Simulation summary

[DFT (PBEsol)] AlCuZn₂ in No. 139, (1 0 0) surface, t_film = 7.5 Å: work function = 4.5 eV
[DFT (PBEsol)] MgYbGa4 in P-6m2, (11-20) surface, 8.7 Å film: work function = 4.0 eV
[r²SCAN+D3(BJ)] Y2RhSn in P21/m, (100) surface, 5.8 Å film: work function = 3.9 eV
[GAM] Ga₂Mg in No. 139, (1 1 0) surface, t_film = 6.4 Å: work function = 3.8 eV
[DFT-LDA] CrIr₂Rh in No. 139, (1 0 0) surface, t_film = 7.5 Å: work function = 5.0 eV
[WC] BaAu2GaSi in P4/nmm, (100) surface, 9.1 Å film: work function = 3.6 eV
[HSE06 hybrid DFT] AgNi₃SbSn₂ in No. 8, (0 1 0) surface, t_film = 10.3 Å: work function = 4.6 eV
[r²SCAN+SOC] ordered Mg₀.₅Zn₀.₅Ag in No. 225, (1 1 0) surface, t_film = 9.0 Å: work function = 4.3 eV
[vdW-DF3-opt2] IrCu3 in R-3m, (11-20) surface, 7.8 Å film: work function = 4.8 eV
[HISS] AlY₂Zn in No. 225, (1 1 0) surface, t_film = 12.6 Å: work function = 3.8 eV
[DFT (PBEsol)] CoNi₂ in No. 141, (0 0 1) surface, t_film = 10.3 Å: work function = 4.9 eV
[N12] Ge₃Ni₂Zr₂ in No. 63, (1 1 0) surface, t_film = 7.6 Å: work function = 3.3 eV
[HSE06 hybrid DFT] HfN₅NbZr₃ in No. 107, (1 1 0) surface, t_film = 9.0 Å: work function = 2.1 eV
[r2SCAN meta-GGA] GaHfV in No. 129, (1 0 0) surface, t_film = 7.4 Å: work function = 3.9 eV
[DFT (PBEsol)] Au₃BiMg₂ in No. 123, (1 0 1) surface, t_film = 15.8 Å: work function = 3.9 eV
[HSE12] InNSc₂ in No. 63, (0 0 1) surface, t_film = 9.0 Å: work function = 3.3 eV
[HISS+SOC] BBi₂Sc₄ in No. 139, (0 0 1) surface, t_film = 22.4 Å: work function = 2.7 eV
[r2SCAN meta-GGA] Hf5SnSb2 in I4/mcm, (101) surface, 10.0 Å film: work function = 3.9 eV
[DFT (PBEsol)] Al₄Co₂CuRu in No. 139, (1 0 0) surface, t_film = 5.9 Å: work function = 4.8 eV
[r2SCAN meta-GGA] LaSn₆V₆ in No. 191, (101̄1) surface, t_film = 12.7 Å: work function = 4.4 eV
[r2SCAN meta-GGA] Ag₅MgPd₆ in No. 65, (0 1 0) surface, t_film = 6.0 Å: work function = 4.8 eV
[DFT (PBEsol)] Ni₃Ru₅ in No. 156, (112̄0) surface, t_film = 4.0 Å: work function = 4.5 eV
[r²SCAN+rVV10] V2Mn3Al in P4/mmm, (101) surface, 8.2 Å film (remark: doubtful): work function = 3.7 eV
[DFT-LDA] zirconium monogermanide (ZrGe) in No. 62, (0 0 1) surface, t_film = 5.4 Å: work function = 4.4 eV
[r²SCAN+SOC] CuInSn₂ in No. 123, (1 1 0) surface, t_film = 4.5 Å: work function = 4.5 eV
[HSE06 hybrid DFT] CmPd3 in Pm-3m, (111) surface, 7.1 Å film (remark: not the ground state): work function = 3.9 eV
[HSE12s] Co₂NiY₃ in No. 123, (1 1 0) surface, t_film = 9.4 Å (remark: doubtful): work function = 3.2 eV
[GAM] Al₂NiSc in No. 63, (0 0 1) surface, t_film = 10.0 Å: work function = 3.8 eV
[r²SCAN+D3(BJ)-ATM] GeRh₂Zn in No. 123, (1 1 0) surface, t_film = 4.2 Å: work function = 4.8 eV
[r2SCAN meta-GGA] C₂Sn₂Ta₃Ti in No. 156, (112̄0) surface, t_film = 6.4 Å: work function = 4.1 eV
[DFT (PBEsol)] NbPd₈ in No. 139, (1 0 0) surface, t_film = 12.4 Å: work function = 4.9 eV
[r2SCAN meta-GGA] N₃RuTa₂ in No. 189, (101̄0) surface, t_film = 13.3 Å: work function = 4.8 eV